Calculated properties

Formula	System	Theory	Remark	TS energy relative to separated reactants [eV]	Ea from the adsorbed state [eV]	Change in transition-state energy on inhibition, inhibited minus uninhibited, most favourable site on each surface [eV]	E(adsorbed products) − E(separated reactants) [eV]
methylated amorphous SiO2 with 2.8 Si-CH3/nm² and 1.4 OH/nm² (model of SiOCH)	reaction O-H* + Ru(tmm)(CO)3 → O-Ru(CO)3(tmm·H)* (Ru(tmm)(CO)3 = tricarbonyl(trimethylenemethane)ruthenium) at a full inhibitor layer of HCOOH (bound by HCOOH + OH* → CHO2* + H2O; 1.4 per nm²), less one molecule per cell,, 1.45 nm² cell	rev-vdW-DF2//r²SCAN+rVV10	not checked against measurements; one patch of a glass that a learned potential made; the slab may have a lower form	2.09	2.53	1.62	1.17